Calculated properties

1. cubic Cl6Cs2FeNa, shear strain of +1.5% between the [001] and [110] directions: r2SCAN lowest optical phonon at the zone centre (negative if imaginary) 51.60 cm⁻¹